Calculated properties

1. MgZnSi2Sb3P [P1]: HISS (remark: doubtful: it includes the strain energy of another functional's geometry) energy of mixing from MgZnSi2P4 and MgZnSi2Sb4 in the I-4 structure 28.64 meV/atom